Calculated properties

Formula, System, Functional, Remark, "Outward translational energy of desorbed HfO2 (estimated, 19.41 eV recoil) [eV]"
bare amorphous HfO2, "recoil ejection of Hf from the surface, kick along the outward normal to the Hf atom, which has 5 Hf-O bonds to the surface and lies 1.85 Å below the highest atom, 1.19 nm² cell at 0 K", r²SCAN molecular dynamics, "not checked against measurements; may be off, as the trajectory didn't conserve energy well; a learned potential made the glass", 0.31